Calculated properties

Q: What does G0W0 with spin-orbit coupling give for Sr23PbHf4O32 (space group Cmmm)?
A: The calculated band gap Eg is 4.6 eV.

Task: estimate the HSE result for trigonal YSc2N3 (space group #164).
Answer: cell volume per atom 12 Å³ per atom

Q: What does r²SCAN give for monoclinic Ti6C2N (space group #12)?
A: The D_calc is 4.61 g/cm^3, the E_compound − E_competing phases is 25 meV/atom, the cohesive energy (E_coh) is 6.31 eV/atom and the density of states at the Fermi energy is 0.48 per eV per atom.

Task: estimate the r2SCANh result for monoclinic Lu16O16TeSe7 (space group #12).
Answer: calculated band gap with SOC 2.60 eV, D_calc 9.45 g/cm^3 and E_compound − E_competing phases 22 meV/atom

Q: What does r²SCAN give for cubic Hf7Se (space group #225)?
A: The cell volume per atom is 21 Å³ per atom.

Q: What does r2SCAN+rVV10 give for tetragonal TaNbSe (space group #129)?
A: The shear modulus μ is 53 GPa and the modulus of elasticity is 132 GPa.

Task: estimate the r²SCAN result for monoclinic NbAg8Ge7Si8P24 (space group #8).
Answer: D_calc 4.16 g/cm^3, E_compound − E_competing phases 64 meV/atom, cohesive energy (E_coh) 3.73 eV/atom and density of states at the Fermi energy 0.10 per eV per atom

Q: What does r2SCAN+rVV10 give for a (110) slab of tetragonal RbPN2 (space group #122)?
A: The valence band maximum below the vacuum level is 3.9 eV.

Task: estimate the r²SCAN result for the V_N⁰ defect in orthorhombic ZnAl2GeN4 (space group #31).
Answer: change in total cell magnetization due to one vacancy 1 μB

Task: estimate the r²SCAN result for monoclinic Cu2CdSiSe3S (space group #8).
Answer: cell volume per atom 21 Å³ per atom

Task: estimate the HSE06 with spin-orbit coupling where it matters, at 300 K result for orthorhombic Mg2VN3 (space group #36).
Answer: electron density-of-states effective mass (HSE06) 1.46 m_e

Q: What does the study of adsorption in HSE06 (starting from r2SCAN's structures) give for a (010) slab of monoclinic indium niobate (space group #13)?
A: The adsorption energy E_ads of OH calculated with the HSE06 hybrid functional is 2.22 eV.